Calculated properties

Calculations on an F atom (bonded to Hf, and to Co of the surface; one of 2 alike) of intact adsorbed HfF4 on bare Co(0001) slab (adsorption density 1.19 nm⁻²) with PBEsol ΔSCF on r2SCAN+rVV10 geometries (remark: not checked against measurements) yield a F 1s binding energy shift relative to F bonded to Hf in gas-phase HfF4 (work function of the adsorbate-free surface added) of -3.38 eV.
Calculations on F on O's site next to Si on Y's site in cubic Y2O3 in Ia-3 (charge 0, on the Y site with 6 O at 2.25 to 2.33 Å, atom: F with 3 Y at 2.25 to 2.38 Å and 2 O at 2.82 to 2.83 Å, part of the defect) with HSE06 ΔSCF on r2SCAN geometries (remark: such values missed their lab check, which had only other elements) yield a F 1s binding energy minus that of fluorine substituting for oxygen in charge state +1 of -1.01 eV.